Calculated properties

Compound  Case  Theory  Remark  Smallest-magnitude principal value of the ¹¹B hyperfine tensor [MHz]  Intermediate-magnitude principal value of the ¹¹B hyperfine tensor [MHz]  ¹¹B principal hyperfine component Azz (largest in magnitude) [MHz]  Core-polarization contribution to the ¹¹B isotropic hyperfine coupling constant [MHz]
h-boron nitride  carbon–aluminum defect pair (C_B–Al_B), at the measured lattice, charge 0, spin 1/2, about C1 symmetry, nucleus: B with 3 N at 1.41 to 1.49 Å, 2.58 Å from the atom with the most spin  HSE06  in a test radical the isotropic part was over 25% off the all-electron value  -0.43  1.54  7.95  -4.12